First-principles data

compound  space group  case  theory  result
trigonal BiSCl (bismuth sulfochloride)  P3m1  lattice parameters set to BiSBr values  HSE06+D3  ⟨dNN⟩ 2.786 angstrom; average distance from the Cl site to its 3 nearest neighbors 2.918 angstrom
δ-AuSn  P63/mmc  +1% uniaxial strain along [11-20]  DFT (r2SCAN)  ⟨dNN⟩ 2.837 angstrom
orthorhombic MnCrB2  Amm2  lattice parameters set to WCrB2 values  DFT (r2SCAN)  ⟨dNN⟩ 2.027 angstrom; average distance from the Mn site to its 7 nearest neighbors 2.280 angstrom
orthorhombic MgSnAsP  I2_12_12_1  lattice parameters set to MgGeAsP values  DFT (r2SCAN)  ⟨dNN⟩ 2.459 angstrom; average distance from the Sn site to its 4 nearest neighbors 2.486 angstrom
hexagonal LaPdAl  P-6m2  lattice parameters set to LaPdGa values  DFT (r2SCAN)  ⟨dNN⟩ 2.808 angstrom; average distance from the Al site to its 3 nearest neighbors 2.581 angstrom
tetragonal LaTaNbCu2  I-4m2  lattice parameters set to LaTaNbIr2 values  DFT (r2SCAN)  ⟨dNN⟩ 2.717 angstrom; average distance from the Cu site to its 5 nearest neighbors 2.615 angstrom
orthorhombic ScSbO4  Cmmm  -3% (010) biaxial strain, out-of-plane dimension fixed  DFT (r2SCAN)  ⟨dNN⟩ 1.951 angstrom; shortest center-to-vertex distance in the O coordination polyhedron 1.898 angstrom; longest O–neighbour distance in the first coordination sphere 2.144 angstrom
Mg2HgZn2Te5  R3m  +4.5% shear strain between [0001] and [11-20]  hybrid DFT (HSE06)  ⟨dNN⟩ 2.725 angstrom; shortest center-to-vertex distance in the Te coordination polyhedron 2.665 angstrom; longest Te–neighbour distance in the first coordination sphere 2.821 angstrom
rhombohedral ZnAl4Sb4S  R3m  +1.12% shear deformation between [0001] and [1-100]  hybrid DFT (HSE06)  ⟨dNN⟩ 2.560 angstrom; shortest center-to-vertex distance in the Zn coordination polyhedron 2.582 angstrom; longest Zn–neighbour distance in the first coordination sphere 2.607 angstrom
rhombohedral CdInAsS  R3m  lattice parameters set to CdInPS values  DFT (r2SCAN)  ⟨dNN⟩ 2.530 angstrom; average distance from the As site to its 4 nearest neighbors 2.562 angstrom
tetragonal CuAlSe2 (copper aluminum diselenide)  P4_2/m  +2.25% (001) biaxial strain, out-of-plane dimension fixed  hybrid DFT (HSE06)  ⟨dNN⟩ 2.324 angstrom; shortest center-to-vertex distance in the Se coordination polyhedron 2.294 angstrom; longest Se–neighbour distance in the first coordination sphere 2.416 angstrom
HfPd2Sn  Fm-3m  on the lattice of LiPd2Sn  DFT (r2SCAN)  ⟨dNN⟩ 2.726 angstrom; average distance from the Hf site to its 8 nearest neighbors 2.726 angstrom
2H-cuprous aluminate  P6_3/mmc  +1.6% (10-10) biaxial strain, out-of-plane dimension fixed  hybrid DFT (HSE06)  ⟨dNN⟩ 1.898 angstrom; shortest center-to-vertex distance in the O coordination polyhedron 1.893 angstrom; longest O–neighbour distance in the first coordination sphere 1.932 angstrom
rhombohedral ordered InP0.5As0.5  R3m  +3% (0001) biaxial strain, out-of-plane dimension fixed  DFT (r2SCAN)  ⟨dNN⟩ 2.627 angstrom; shortest center-to-vertex distance in the In coordination polyhedron 2.587 angstrom; longest In–neighbour distance in the first coordination sphere 2.677 angstrom
tetragonal Ti3MoAl2  P4/mmm  lattice parameters set to Ti3MoGa2 values  DFT (r2SCAN)  ⟨dNN⟩ 2.722 angstrom; average distance from the Al site to its 14 nearest neighbors 2.936 angstrom
tetragonal La2InSi  P4/mmm  lattice parameters set to La2InGa values  DFT (r2SCAN)  ⟨dNN⟩ 3.268 angstrom; average distance from the Si site to its 8 nearest neighbors 3.180 angstrom
tetragonal Be2GeTiP4  I-4  lattice parameters set to Be2GeSiP4 values  hybrid DFT (HSE06)  ⟨dNN⟩ 2.179 angstrom; average distance from the Ti site to its 4 nearest neighbors 2.352 angstrom
tetragonal Ta3Cr  P4/mmm  +2% (100) biaxial strain, out-of-plane dimension fixed  DFT (r2SCAN)  ⟨dNN⟩ 2.767 angstrom; shortest center-to-vertex distance in the Cr coordination polyhedron 2.720 angstrom; longest Cr–neighbour distance in the first coordination sphere 2.720 angstrom
rhombohedral CdAl4As4S  R3m  +1% (10-10) biaxial strain, out-of-plane dimension fixed  DFT (PBEsol)  ⟨dNN⟩ 2.441 angstrom; shortest center-to-vertex distance in the Cd coordination polyhedron 2.568 angstrom; longest Cd–neighbour distance in the first coordination sphere 2.588 angstrom
tetragonal AlPS4 (aluminum thiophosphate)  I-4  -3% (001) biaxial strain, out-of-plane dimension fixed  DFT (r2SCAN)  ⟨dNN⟩ 2.077 angstrom; shortest center-to-vertex distance in the P coordination polyhedron 2.041 angstrom; longest P–neighbour distance in the first coordination sphere 2.041 angstrom
fcc copper  -  +1.8% shear deformation between [001] and [110]  DFT (r2SCAN)  ⟨dNN⟩ 2.514 angstrom; shortest center-to-vertex distance in the Cu coordination polyhedron 2.514 angstrom; longest Cu–neighbour distance in the first coordination sphere 2.546 angstrom
hexagonal HfAg2  P6/mmm  lattice parameters set to HfCu2 values  DFT (r2SCAN)  ⟨dNN⟩ 2.569 angstrom; average distance from the Ag site to its 3 nearest neighbors 2.439 angstrom
hexagonal BaPtSe  P6_3/mmc  lattice parameters set to BaPtTe values  DFT (r2SCAN)  ⟨dNN⟩ 2.982 angstrom; average distance from the Se site to its 3 nearest neighbors 2.694 angstrom
beta-SeO2  Pmc21  +1.6% biaxial strain in the (001) plane, other dimensions held  r2SCAN+D3(BJ)  ⟨dNN⟩ 1.685 angstrom; shortest center-to-vertex distance in the O coordination polyhedron 1.620 angstrom; longest O–neighbour distance in the first coordination sphere 1.816 angstrom